Simulation summary

r2SCAN+rVV10 gives a 5-atom Ti cluster on β-Si3N4(10-10) with 4.5 NH2 and 4.5 NH per nm² (lowest flat-lying form) (remark: may include a change of the surface itself; the flat form isn't level) a smallest Ti-Ti separation within the cluster of 2.39 Å, a minimum distance to surface H atoms of 2.01 Å, a net Bader charge of the cluster of 0.70 e, a net spin magnetization of the cluster by Hirshfeld partitioning of 3.8 μ_B and an E_adh (vs. isolated cluster at its as-adsorbed geometry, positive if bound) of 3.65 eV.